Simulation summary

Task: estimate the DFT (PBEsol) result for Fe3Sn2 (space group R-3m).
Answer: volume 15.5 Å³ per atom

Q: What does mBEEF give for Sr2MgH6 (space group P-3m1) (ε_[11-20] = +2%, uniaxial)?
A: The elastic strain energy is 1.100 meV per atom and the stress along the uniaxial loading direction (positive for tension) is 1.560 GPa.

Q: What does r2SCAN+D3(BJ) give for Ag2SbGaTe4 (space group C2)?
A: The calculated Eg (direct) is 0.983 eV.

Task: estimate the MACE-MPA-0 (machine-learned potential) result for Cs2MgGe (space group Cmcm) (cell parameters taken from Cs2MgPb).
Answer: GH 3.97 GPa, Young's modulus E in the Hill approximation 9.36 GPa, Hill-averaged Poisson ratio 0.178, vL (polycrystal) 1.825 km s⁻¹, speed of sound (shear waves, polycrystal) 1.142 km s⁻¹ and θD from the mean sound velocity 102.0 K

Q: What does DFT (PBEsol) give for ZrTiCo2 (space group P42/mmc)?
A: The density of states N(E) averaged over approximately EF ± 0.4 eV is 1.162 states/eV per atom, the spin polarisation in the vicinity of the Fermi level is 0.82 %, the maximum spin magnetic moment on a single atom is 0.459 μB and the total energy with respect to the Fm-3m-ordered phase is -4.923 meV per atom.

Task: estimate the DFT (PBEsol) result for antiperovskite Sc3InN (space group Pm-3m) (-1.2% biaxial strain parallel to (111)).
Answer: density of states N(E) averaged over approximately EF ± 0.2 eV 0.452 states/eV per atom, elastic strain energy 4.378 meV per atom and half-trace of the in-plane stress tensor (compression negative) -3.300 GPa

Q: What does r2SCANh give for Ag3PO4 (space group I-42m)?
A: The calculated Eg (direct) is 1.963 eV.

Q: What does r2SCAN meta-GGA give for HgZn6Te7 (space group I-4m2)?
A: The electron band mass is 0.10 m_0.